Computed values

Task: estimate the HSE result for K₄OSe in P2₁/c, No. 14.
Answer: calculated least direct gap 2.42 eV and calculated band gap with spin-orbit coupling 2.42 eV

Task: estimate the r2SCAN+rVV10 result for La₄GeP₂S in P2/m, No. 10.
Answer: states at the Fermi level 0.15 per eV per atom

Q: What does r²SCAN give for La2Pt4Al3Sn in P-4m2?
A: The elastic constant (C11) is 179 GPa, the elastic constant (C12) is 68.8 GPa, the elastic constant (C13) is 116 GPa, the elastic constant (C33) is 165 GPa, the elastic constant (C44) is 36.5 GPa and the elastic constant (C66) is 12.4 GPa.

Q: What does r2SCAN+rVV10 give for MgIn₂S₄ in P1̄, No. 2?
A: The bulk over shear modulus is 2.20, the longitudinal sound speed is 4.15 km/s, the transverse sound speed is 2.21 km/s, the mean sound speed is 2.47 km/s, the Debye temperature is 256 K and the minimum lattice thermal conductivity is 0.58 W/(m K).

Q: What does HSE give for Hf₂NiPdSn₂ in Pm, No. 6?
A: The calculated least direct gap is 0.41 eV, the calculated band gap with spin-orbit coupling is 0.29 eV and the calculated least direct gap with spin-orbit coupling is 0.41 eV.

Task: estimate the r2SCAN+U result for SrLaNiRuO₆ in Pc, No. 7.
Answer: field gradient Vzz (Sr) -3.92 ×10²¹ V/m², field gradient's asymmetry (Sr) 0.73, quadrupole coupling size (Sr) 28.9 MHz, highest NQR line (Sr) 4.61 MHz, field gradient Vzz (La) -9.95 ×10²¹ V/m² and field gradient's asymmetry (La) 0.76

Task: estimate the r2SCAN+rVV10 result for BaUI₆ in Cc, No. 9.
Answer: site moments (U) 2.08 μB

Q: What does r²SCAN give for PrP₃O₉·3H₂O in P6̄, No. 174 (remark: 4f levels left out)?
A: The energy above hull is 30 meV/atom and the density is 3.03 g/cm³.
As measured, PrP3O9·3H2O (P-6) has a density of 2.988 g/cm³ (calculated from measured unit cell, X-ray).

Q: What does r2SCAN+rVV10 give for CeAcS₃ in Pnma, No. 62?
A: The sizes of spin moments (with spin-orbit coupling, Ce) is 0.97 μB.

Q: What does HSE give for C₅H₆ClN₃O in P2₁/c, No. 14?
A: The calculated least direct gap is 4.45 eV and the calculated band gap with spin-orbit coupling is 4.43 eV.

Task: estimate the r²SCAN result for Y₆ON₅ in C2/m, No. 12.
Answer: reflectance (450 nm) 22 %, reflectance (550 nm) 13 %, reflectance (633 nm) 6 % and reflectance (650 nm) 5 %

Q: What does r²SCAN give for SrMg₃Pd₂ in P6/mmm, No. 191?
A: The quadrupole coupling size (Mg) is 10.2 MHz, the highest NQR line (Mg) is 3.06 MHz, the field gradient Vzz (Pd) is 2.99 ×10²¹ V/m², the field gradient's asymmetry (Pd) is 0.00, the quadrupole coupling size (Pd) is 47.8 MHz and the highest NQR line (Pd) is 14.3 MHz.

Task: estimate the r²SCAN result for K₃Pt₂O₄ in Cmcm, No. 63.
Answer: site moments (O) 0.11 μB

Q: What does r2SCAN+rVV10 give for C₁₁H₆ClMnO₄S in P1̄, No. 2?
A: The mean Bader basin volume (Mn) is 8.3 Å³, the mean Bader basin volume (H) is 6.4 Å³, the mean Bader basin volume (C) is 10.1 Å³, the mean Bader basin volume (O) is 19.0 Å³, the mean Bader basin volume (S) is 23.0 Å³ and the mean Bader basin volume (Cl) is 30.1 Å³.

Q: What does r²SCAN give for VFe₃Rh₄ in Pmma, No. 51?
A: The volume is 13 Å³ per atom.

Q: What does r2SCAN+rVV10 give for LiTl₃In₂I₆ in C2/m, No. 12?
A: The field gradient Vzz (Li) is 0.043 ×10²¹ V/m², the field gradient's asymmetry (Li) is 0.06, the quadrupole coupling size (Li) is 0.042 MHz, the highest NQR line (Li) is 0.021 MHz, the field gradient Vzz (In) is 0.96 ×10²¹ V/m² and the field gradient's asymmetry (In) is 0.72.